amorphous Ru36Ta54N10, melt-quenched, atoms at rest by LDA + Kubo-Greenwood on PBEsol geometries (remark: the same calculation in r2SCAN missed its lab check on glasses; a learned potential made the glass) => residual resistivity 153 μΩ cm
a-Ru36Al54N10, quenched from the melt, no thermal motion by r2SCAN + Kubo-Greenwood on PBEsol geometries (remark: this method missed its lab check on glasses; the true value may be far higher, owing to localization; a learned potential made the glass) => residual resistivity 347 μΩ cm
metallic rhodium in Fm-3m, random distribution of Ta on the Rh sublattice, N_defects/N_sites = 12.0/100, static ions, directional average by PBEsol + Kubo-Greenwood => residual resistivity 34.4 μΩ cm, residual resistivity per defect concentration 2.9 μΩ cm per % of sites
scandium trialuminide in Pm-3m, random distribution of Ru on the Al sublattice, 12.0 defects per 100 lattice sites, i.e. 16% of the Al sublattice, static lattice, directionally averaged by LDA + Kubo-Greenwood on PBEsol geometries => residual resistivity 130 μΩ cm, residual resistivity per defect concentration 11 μΩ cm per % of sites
titanium disilicide in Fddd, random distribution of Hf on the Ti sublattice, 24.8 defects per 100 lattice sites, i.e. 74% of the Ti sublattice, static lattice, directionally averaged by PBEsol + Kubo-Greenwood (remark: over 15% unsure, as the sampled cells differ; the extrapolation to zero broadening is over 20% unsure; unreliable and perhaps mostly an artifact, as the method gives even the perfect crystal a sizable resistivity) => residual resistivity 3.5 μΩ cm, residual resistivity per defect concentration 0.14 μΩ cm per % of sites
Pt2Al3 in P-3m1, atomic site-swapping disorder, chemical long-range order 0.00 on a scale from 0 for random to 1 for ordered, stationary atoms, mean over directions by LDA + Kubo-Greenwood on PBEsol geometries (remark: not checked against measurements; the lattice partly rebuilt itself on relaxing; a cell changed shape, which a film might not allow; not fully relaxed) => residual resistivity 155 μΩ cm
titanium monosilicide in Pnma, random distribution of Ti on the Si sublattice, defect concentration 12.0 per 100 sites overall, 24% on the Si sublattice, FM starting configuration, frozen lattice, orientationally averaged, 1/ρ = 1/ρ_↑ + 1/ρ_↓ by LDA + Kubo-Greenwood on PBEsol geometries (remark: spin mixing could raise it; may be somewhat high, as the method gives the perfect crystal a resistivity too; the host has few or slow carriers, so it may be off severalfold; the lattice partly rebuilt itself on relaxing; a cell changed shape, which a film might not allow; relaxed without spin) => residual resistivity 178 μΩ cm, residual resistivity per defect concentration 15 μΩ cm per % of sites
Al3Y in P6_3/mmc, atomic site-swapping disorder, chemical long-range order 0.75 on a scale from 0 for random to 1 for ordered, stationary atoms, mean over directions by PBEsol + Kubo-Greenwood (remark: not checked against measurements; the lattice partly rebuilt itself on relaxing) => residual resistivity 102 μΩ cm